| compound | symmetry | functional | result |
|---|---|---|---|
| PrOsPO | P4/nmm | r2SCAN meta-GGA | field gradient Vzz (P) -3.53 ×10²¹ V/m²; field gradient's asymmetry (P) 0.00; field gradient Vzz (O) 0.83 ×10²¹ V/m²; field gradient's asymmetry (O) 0.00; quadrupole coupling size (O) 0.513 MHz; highest NQR line (O) 0.154 MHz |
| ZnGa3Al2 | P-1 | r2SCAN meta-GGA | electrons per atom (filled shells, Al 3p) 2.0; band centre from the Fermi level (filled shells, Al 3p) -4.59 eV |
| CuMgMn3O8 | C2/m | r2SCAN+U | energy above hull 56 meV/atom; density 4.42 g/cm³ |
| PbMg3Cl8 | R-3m | r2SCAN+rVV10 | calculated least direct gap 4.73 eV; calculated band gap with spin-orbit coupling 3.61 eV |